[transition-state theory on HSE06-D3(BJ)//r2SCAN+rVV10] methyl-terminated amorphous SiO2 with residual OH (2.8 Si-CH3 and 1.4 OH per nm²), a model of SiOCH, reaction RuCpEt(CO)2 → Ru(C5H5)Et(CO)* + CO (RuCpEt(CO)2 = dicarbonyl(cyclopentadienyl)(ethyl)ruthenium) at a full inhibitor layer of bis(dimethylamino)dimethylsilane (bound by SiMe2(NMe2)2 + H* → SiC4H12N* + C2H7N; 0.7 per nm²), 1.45 nm² cell, gas at 10 Pa (remark: not checked against measurements; from a constrained structure, not a true saddle; one patch of a glass that a learned potential made; the slab may have a lower form; with estimated vibrations): log10 of the net rate per site in s⁻¹, ignoring competing reactions (150 °C) = -28.6, log10 of the net rate per site in s⁻¹, ignoring competing reactions (250 °C) = -23.4, log10 of the net rate per site in s⁻¹, ignoring competing reactions (350 °C) = -19.9